DFT-PBEsol gives MoGa4 in Immm (at 4 GPa) (remark: doubtful) an average DOS within approximately ±0.2 eV of the Fermi level of 0.215 states/eV per atom. DFT-PBEsol gives NiAs-type CrTe an average DOS within approximately ±0.2 eV of the Fermi level of 0.724 states/eV per atom, a Fermi-surface average of vF of 3.745 10⁵ m/s, an electron spin polarization in an energy window around EF of 43.10 % and a max. atomic spin moment ms of 3.188 μB. Experimentally, CrTe (P63/mmc) has an ordered moment of 2.45 μB (NiAs type, for Cr).